First-principles data

Task: estimate the BLYP result for CaCu2Sn2 (C2/m, #12).
Answer: calculated band gap 0.00 eV

Task: estimate the HISS result for HfCuAl5 (P4/mmm, #123).
Answer: calculated band gap 0.00 eV

Q: What does hybrid DFT (HSE06) give for Ga3P2As (P3m1, #156) (lattice parameters set to Al3P2As values)?
A: The calculated band gap is 2.08 eV.

Task: estimate the hybrid DFT (HSE06) result for KZn4P3 (R-3m).
Answer: calculated band gap 1.20 eV